Simulation summary

r²SCAN+U run on triclinic lithium manganese fluoride (Li5Mn3F12) [P1, #1] finished: volume = 11.0 Å³ per atom
DFT (r2SCAN) run on tetragonal NdMnGeH [P4/nmm, #129] finished: volume = 16.7 Å³ per atom
DFT (PBE) run on orthorhombic FeZrOF5 [Cmc2_1, #36] finished: volume = 16.8 Å³ per atom
DFT (r2SCAN) run on tetragonal SrPd2Tl2 intermetallic [I4/mmm, #139] finished: volume = 25.2 Å³ per atom
DFT (r2SCAN) run on monoclinic cobalt oxide (Co2O3) [C2/m, #12] finished: volume = 9.6 Å³ per atom
DFT (r2SCAN) run on tetragonal sodium gold tantalum selenide (NaAu2TaSe4) [P-42m, #111] finished: volume = 32.9 Å³ per atom
DFT (r2SCAN) run on rhombohedral ytterbium lutetium oxide (YbLuO3) [R3c, #161] finished: volume = 13.7 Å³ per atom
hybrid DFT (HSE06) run on RbScHfO4 [P21/m] finished: volume = 16.9 Å³ per atom
DFT (r2SCAN) run on monoclinic calcium oxide (CaO2) [P2_1/c, #14] finished: volume = 12.5 Å³ per atom
DFT (r2SCAN) run on orthorhombic Ba2(BO3)(NO3) [Pmn2_1, #31] finished: volume = 15.6 Å³ per atom
DFT (PBE) run on tetragonal rubidium titanium molybdenum nitride (Rb2TiMoN4) [I-4, #82] finished: volume = 19.0 Å³ per atom
DFT (r2SCAN) run on monoclinic lutetium cadmium titanium oxide (Lu2CdTiO6) [Pm, #6] finished: volume = 13.2 Å³ per atom